α-Ga₂O₃ (R-3c) with 1.56 at.% of the Ga sublattice occupied by Ce (6.5×10^20 cm^-3), non-SOC calculation, ordered array of neutral impurities, host at its undoped r2SCAN lattice constants / TASK on r2SCAN geometries (remark: not checked against measurements; dopant states pin the Fermi level, so the carrier count is an estimate) / mean energy of the lowest minority-spin Ce f level in the conduction band (above the valence band edge): 6.72 eV / bottom of the lowest minority-spin Ce f level in the conduction band (above the valence band edge): 6.55 eV / top of the lowest minority-spin Ce f level in the conduction band (above the valence band edge): 6.82 eV / filling of the lowest minority-spin Ce f level in the conduction band: 0.0 % / share on Ce of the lowest minority-spin Ce f level in the conduction band: 91 %